RbCrSe₂ (112̄0) (P3̄m1, No. 164), 5.7 Å film / r2SCAN meta-GGA / surface energy: 0.52 J m⁻²
Au₃Cu₂Ge (110) (P4/mmm, No. 123), 4.4 Å film / r²SCAN+SOC (remark: doubtful: it includes the strain energy of another functional's geometry) / surface energy: 0.97 J m⁻²
Co₃Ag (112̄0) (P6̄m2, No. 187), 5.2 Å film / EAM (force field) / surface energy: 1.65 J m⁻²
TaNb2Mo3 (Amm2), (010) surface, 9.6 Å film / WC (remark: doubtful: it includes the strain energy of another functional's geometry) / surface energy: 3.47 J m⁻²
RhPd₃As₈ (0001) (R3̄, No. 148), 10.4 Å film / DFT-LDA (remark: doubtful: it includes the strain energy of another functional's geometry) / surface energy: 1.36 J m⁻²
EuIrSn2 (Cmcm), (001) surface, 15.0 Å film / HSE06 hybrid DFT (remark: doubtful: it includes the strain energy of another functional's geometry) / surface energy: 0.99 J m⁻²
YScSb₂ (100) (Pmmn, No. 59), 8.4 Å film / PET-MAD-S 1.6 (machine-learned potential) / surface energy: 1.12 J m⁻²
Sr₃Zn₂Sn₂ (100) (Immm, No. 71), 11.4 Å film / BEEF-vdW (remark: doubtful: it includes the strain energy of another functional's geometry) / surface energy: 0.73 J m⁻²
YZr₅Zn₆ (001) (Immm, No. 71), 14.1 Å film / r2SCAN meta-GGA / surface energy: 1.80 J m⁻²
Ru3Co2Ni2 (Cm), (010) surface, 6.4 Å film / HSE06 hybrid DFT (remark: doubtful: it includes the strain energy of another functional's geometry) / surface energy: 2.14 J m⁻²
Nb₈V₂Mo (100) (C2/m, No. 12), 15.1 Å film / HSEsol (remark: doubtful: it includes the strain energy of another functional's geometry) / surface energy: 2.88 J m⁻²
CaZnSbH (112̄0) (R3̄m, No. 166), 8.6 Å film / r2SCAN meta-GGA / surface energy: 0.52 J m⁻²
Sc₅Co₄Cu (110) (P4/mmm, No. 123), 4.3 Å film / PET-OMat-S (machine-learned potential) / surface energy: 1.31 J m⁻²
Ni₂GaGe₂ (100) (Pmmn, No. 59), 8.0 Å film / r2SCAN meta-GGA / surface energy: 0.88 J m⁻²
SrMgGe (001) (Pnma, No. 62), 12.7 Å film / r2SCAN meta-GGA / surface energy: 0.76 J m⁻²
TlAsTe₂ (112̄0) (R3m, No. 160), 6.2 Å film / PET-OMat-S (machine-learned potential) / surface energy: 0.21 J m⁻²
Ti2NAs (R3m), (11-20) surface, 4.7 Å film / DFT-LDA (remark: doubtful: it includes the strain energy of another functional's geometry) / surface energy: 2.21 J m⁻²
Ni₈Al (001) (I4/mmm, No. 139), 7.0 Å film / optPBE-vdW (remark: doubtful: it includes the strain energy of another functional's geometry) / surface energy: 2.29 J m⁻²
TaRhCoZn (100) (I4̄m2, No. 119), 6.0 Å film / HSE06 hybrid DFT (remark: doubtful: it includes the strain energy of another functional's geometry) / surface energy: 2.71 J m⁻²
W₄Ni₉ (101̄1) (R3̄m, No. 166), 7.9 Å film / HSE06 hybrid DFT (remark: doubtful: it includes the strain energy of another functional's geometry) / surface energy: 2.63 J m⁻²
VCoSi (112̄0) (P6₃mc, No. 186), 3.9 Å film / r2SCAN meta-GGA / surface energy: 2.50 J m⁻²
Bi (101̄1) (P6₃/mmc, No. 194), 7.7 Å film / PBEsol+D3(BJ) (remark: doubtful: it includes the strain energy of another functional's geometry) / surface energy: 0.72 J m⁻² [measured: Bi (phase not stated): mean surface energy = 0.501 J/m² (509 to 518 K)]
NbRu₅Si₄ (110) (P4/mmm, No. 123), 6.2 Å film / PET-OMAD-S (machine-learned potential) / surface energy: 2.14 J m⁻²
Ta₃MoN₄ (110) (P2/m, No. 10), 5.0 Å film / DFT (PBEsol) / surface energy: 2.31 J m⁻²
PdIn₄ (101) (P4/nbm, No. 125), 8.5 Å film / rMS-RPBEl (remark: doubtful: it includes the strain energy of another functional's geometry) / surface energy: 0.56 J m⁻²
Ru₃Ir (0001) (P6₃/mmc, No. 194), 8.6 Å film / r²SCAN+rVV10 / surface energy: 3.23 J m⁻²
LaYPdCu (F-43m), (110) surface, 10.0 Å film / optPBE-vdW (remark: doubtful: it includes the strain energy of another functional's geometry) / surface energy: 0.91 J m⁻²
CeCoGeH (P4/nmm), (101) surface, 10.4 Å film / HISS (remark: doubtful: it includes the strain energy of another functional's geometry) / surface energy: 1.56 J m⁻²
SrS₂ (010) (C2/c, No. 15), 6.7 Å film / HSE06 hybrid DFT / surface energy: 0.75 J m⁻²
SrCu₂Se₂ (112̄0) (P3̄m1, No. 164), 4.1 Å film / N12 (remark: doubtful: it includes the strain energy of another functional's geometry) / surface energy: 0.25 J m⁻²
ZrSi₂O₆ (001) (C2/c, No. 15), 5.1 Å film / HSE06 hybrid DFT / surface energy: 1.60 J m⁻²
Zr₆ZnSb₂ (101̄0) (P6̄2m, No. 189), 19.8 Å film / MACE-MPA-0 (machine-learned potential) / surface energy: 1.30 J m⁻²